C<sub>22</sub>H<sub>4</sub>O<sub>2</sub>F<sub>8</sub> in P-1, #2 by G₀W₀@r2SCAN, before the exciton => theoretical G₀W₀ quasiparticle gap (excitonic effects neglected) 3.93 eV
HgMg<sub>3</sub>S<sub>4</sub> in P-43m, #215 by an optimally tuned hybrid with spin-orbit coupling => theoretical electronic band gap 3.71 eV
CaSrGe in Pnma, #62 by G0W0 with the Wannier-Mott model (from r2SCAN) (remark: with the binding by the Wannier-Mott model) => theoretical optical gap E<sub>opt</sub> from G_0W_0 plus the Bethe-Salpeter equation 1.01 eV, G0W0-BSE energy of the first direct exciton 1.03 eV
Co<sub>2</sub>Fe<sub>2</sub>Ge in R-3m, #166 by r2SCAN+DMFT at 600 K with a fixed double counting => proportion of states on the magnetic ions at the poorer edge of the DMFT band gap, defined as 0 if the gap is absent or set by a broad band 0.00 %, site-averaged persistent magnetic moment μ_Fe in DMFT 2.21 Bohr magnetons
NiFe<sub>2</sub>Si in F-43m, #216 by r2SCAN+DMFT at 600 K with a fixed double counting => proportion of states on the magnetic ions at the poorer edge of the DMFT band gap, defined as 0 if the gap is absent or set by a broad band 0.00 %
orthorhombic perovskite NiSmO<sub>3</sub> by DFT-r2SCAN => density 7.88 g cm⁻³, ΔE vs. competing phases -90 meV per atom, N(E<sub>F</sub>) 0.11 per eV per atom
Ti<sub>3</sub>GeO<sub>8</sub> in C222, #21 by DFT-r2SCAN => rigidity modulus 69 GPa, Young's modulus E 185 GPa
zincblende BeSe in F-43m, #216 by DFT-r2SCAN => temperature derivative of the energy gap near 300 K at constant lattice parameters, from r2SCAN lattice dynamics -0.324 meV/K